Au2BiSn (space group P-6m2) by PBEsol -> bulk modulus 90 GPa
CuSnO2 (space group P4mm) by LDA (remark: doubtful: it relaxed to a cell whose proportions differ from the given one's by over 8%) -> bulk modulus 58 GPa
ScInAl2O6 (space group P-3m1, #164) by PBEsol -> bulk modulus 202 GPa
HfSSe (space group P3m1, #156) by PBE+D3(BJ) -> bulk modulus 38 GPa
tetragonal PbTiO3 (space group P4mm) by PBE -> bulk modulus 64 GPa [expt.: bulk modulus = 81.56 GPa]
TaNbCo6 (space group P4/mmm, #123) by MACE-MPA-0 (machine-learned potential) -> bulk modulus 239 GPa
CuFeOS (space group P3m1, #156) by CHGNet 0.3.0 (machine-learned potential) (remark: not the ground state) -> bulk modulus 76 GPa
Ba2Te3 (space group I4_1md, #109) by PBE -> bulk modulus 24 GPa